Computed values

compound, symmetry, theory, bulk modulus K [GPa]
In8MoAs7S32, I-4, r2SCAN+rVV10, 22
GeSi2O6, "C2/c, #15", PBEsol, 12
Hf3Si2, "P4/mbm, #127", r2SCAN+rVV10, 152
Y2B3C2, "Cmmm, #65", LDA, 168
CuHg2InS4, I-4, r2SCAN+rVV10, 69
Ga2Nd2Se, "R-3m, #166", r2SCAN, 73
IrBi7As8S24, "P1, #1", r2SCAN+rVV10, 39
Hf3Ba4S10, "I4/mmm, #139", r2SCAN+rVV10, 73
Ga2SbAs, I-42d, r2SCAN, 62
Ga3Zr10Sb3, "P-62m, #189", r2SCAN, 116
Mn2NiN2, "I4/mmm, #139", r2SCAN, 178
CuAu-I AlGaAs2, -, r2SCAN+rVV10, 76
VNiO4, "C2/c, #15", r2SCAN, 98
Ti2ZrPb3O9, "Pmm2, #25", r2SCAN+U, 92
CdAg2GeSe4, "Pc, #7", r2SCAN+rVV10, 51
MnNaAsO4, "Pnma, #62", r2SCAN+rVV10, 88
Mn2MoB4, "Immm, #71", r2SCAN, 260
CoZnSi2O6, "C2/c, #15", r2SCAN+U, 103
Sn2Rh3Tb, "P-3m1, #164", r2SCAN, 123
anti-Th3P4-type Gd4Sb3, -, r2SCAN+rVV10, 69
AlCuPt2, "P4/mmm, #123", r2SCAN, 218
hafnium vanadate, "Pa-3, #205", r2SCAN+U, 78
Mn3Hf2Si, "P6_3/mmc, #194", r2SCAN, 113
Ca3As4, Fdd2, r2SCAN+rVV10, 49
ZnBa3O4, "Pnma, #62", r2SCAN+rVV10, 76
MgY3N, "Pm-3m, #221", r2SCAN, 75
CoSmB, "P4/nmm, #129", r2SCAN, 86
K3In2Te4, Pnnm, r2SCAN+rVV10, 19
SnPaSb, "I4/mmm, #139", r2SCAN, 88
PtLa2CaO6, "P2_1/c, #14", r2SCAN+rVV10, 157
Zn4CuPtCa, "Cmmm, #65", r2SCAN, 95
Au3Nb2, "I4/mmm, #139", r2SCAN, 179